We ran HSE06 on Bi(Ga) in ZnInGaO4 in R3m, #160 and found that its distance from the Bi atom to its nearest neighbour, O (charge +2) is 2.01 Å, its displacement of the Bi atom from the lattice site (charge +2) is 0.03 Å, its distance from the Bi atom to its nearest neighbour, O (charge +1) is 2.10 Å, its displacement of the Bi atom from the lattice site (charge +1) is 0.04 Å, its distance from the Bi atom to its nearest neighbour, O (charge 0) is 2.17 Å and its displacement of the Bi atom from the lattice site (charge 0) is 0.06 Å.

We ran r2SCAN on Bi on Hf's site in HfSiO4 in I41/amd and found that its distance from the Bi atom to its nearest neighbour, O (charge +1) is 2.14 Å, its displacement of the Bi atom from the lattice site (charge +1) is 0.00 Å, its distance from the Bi atom to its nearest neighbour, O (charge 0) is 2.21 Å and its displacement of the Bi atom from the lattice site (charge 0) is 0.00 Å.

We ran HSE06 on Bi(Y) in bixbyite Y2O3 (at the 8a Wyckoff position with 6 O nearest neighbours, average distance 2.28 Å) and found that its distance from the Bi atom to its nearest neighbour, O (charge +2) is 2.11 Å, its displacement of the Bi atom from the lattice site (charge +2) is 0.00 Å, its distance from the Bi atom to its nearest neighbour, O (charge 0) is 2.36 Å, its displacement of the Bi atom from the lattice site (charge 0) is 0.00 Å, its distance from the Bi atom to its nearest neighbour, O (charge -2) is 2.33 Å and its displacement of the Bi atom from the lattice site (charge -2) is 0.75 Å.

We ran HSE06 on Bi(Si) in low quartz (SiO2) and found that its distance from the Bi atom to its nearest neighbour, O (charge +1) is 1.95 Å, its displacement of the Bi atom from the lattice site (charge +1) is 0.09 Å, its distance from the Bi atom to its nearest neighbour, O (charge 0) is 2.05 Å, its displacement of the Bi atom from the lattice site (charge 0) is 0.21 Å, its distance from the Bi atom to its nearest neighbour, O (charge -1) is 2.10 Å and its displacement of the Bi atom from the lattice site (charge -1) is 0.74 Å.

When Bi on Zr's site in ZrSiO4 in I41/amd is calculated with DD-RSH-CAM, the distance from the Bi atom to its nearest neighbour, O (charge +1) is 2.13 Å, the displacement of the Bi atom from the lattice site (charge +1) is 0.00 Å, the distance from the Bi atom to its nearest neighbour, O (charge 0) is 2.21 Å, the displacement of the Bi atom from the lattice site (charge 0) is 0.00 Å, the distance from the Bi atom to its nearest neighbour, O (charge -1) is 2.29 Å and the displacement of the Bi atom from the lattice site (charge -1) is 0.00 Å.